Calculated properties

Sr2CrRuO6 [Fm-3m] by r2SCAN → net magnetic moment 0.00 μB/atom
In2Te3 [Cc] by HSE06 → net magnetic moment 0.00 μB/atom
LiFe₆PdN₂ (lithium iron palladium nitride) [P4/mmm] by r2SCAN (remark: the magnetic order is undecided) → net magnetic moment 0.00 μB/atom
LaYPd6 [P4/mmm] by r2SCAN → net magnetic moment 0.00 μB/atom
FeF2 [C2/m] by PBE+U → net magnetic moment 0.44 μB/atom; vs observed: FeF2 (amorphous): saturation moment per atom = 1.3 μB (film, approximate; saturated at high field, below 21 K, magnetization)
RbInSe₂ (rubidium indium selenide) [I4/mcm] by r²SCAN+rVV10 → net magnetic moment 0.00 μB/atom
PtSbSe [P2₁3] by r2SCAN → net magnetic moment 0.00 μB/atom
LuBeSn [P63/mmc] by r2SCAN → net magnetic moment 0.00 μB/atom
ThPtGe [F-43m] by r2SCAN → net magnetic moment 0.00 μB/atom
TlFe(SO4)2 [R-3] by r²SCAN+U → net magnetic moment 0.00 μB/atom
Tl₂Pb₆Te₇ (thallium lead telluride) [Fm-3m] by r²SCAN+rVV10 → net magnetic moment 0.00 μB/atom
beta-TiCu₄ by r2SCAN → net magnetic moment 0.00 μB/atom
Pb₂LuTaO₆ (lead lutetium tantalum oxide) [C2/c] by r2SCAN → net magnetic moment 0.00 μB/atom
α-AgF₂ [Pbca] by rev-vdW-DF2 → net magnetic moment 0.00 μB/atom
ZrSCl [Pmmn] by r2SCAN → net magnetic moment 0.00 μB/atom
intermetallic ScFe [Pm-3m] by PBE → net magnetic moment 0.41 μB/atom
AlB₄O₆N [F-43m] by r2SCAN → net magnetic moment 0.00 μB/atom
Y₃NiZn₃Si₂ (yttrium nickel zinc silicide) [P-62m] by r2SCAN → net magnetic moment 0.00 μB/atom
Cs₂CuO₃ (cesium copper oxide) [C2/c] by r2SCAN → net magnetic moment 0.50 μB/atom
RaGe₃ (radium germanide) [R-3m] by r2SCAN → net magnetic moment 0.00 μB/atom
Cs₃CuO₃ (cesium copper oxide) [C2/m] by r2SCAN → net magnetic moment 0.00 μB/atom
intermetallic Fe₂NiIrPt [Cm] by r2SCAN → net magnetic moment 1.57 μB/atom
Hg₂I₃Br [Pmm2] by r²SCAN+D3 → net magnetic moment 0.00 μB/atom
MgHAsO4 [Pm] by r2SCAN → net magnetic moment 0.00 μB/atom